Calculated properties

## near-interface V_As plus F for Al₂O₃ on Ga-terminated GaAs(001), 1.7 Å inside GaAs from interface 1, the cation-terminated top GaAs (001) surface capped by Al₂O₃
HSE results
remark: one site in one model; a metastable level; this method missed its lab check
trap energy ET − EV for the +2/+1 transition, with respect to the GaAs valence band: 0.73 eV

## Ga_As centre near the interface of HfO₂-capped GaAs(110), distance into GaAs from interface 1 of 3.1 Å, interface 1 being the upper (110) face of GaAs against HfO₂, neighbours 4 Ga
TASK results
remark: one site in one model; one charge is only metastable; the same calculation in HSE06 missed its lab check
trap energy ET − EV for the +1/0 transition, with respect to the GaAs valence band: -0.03 eV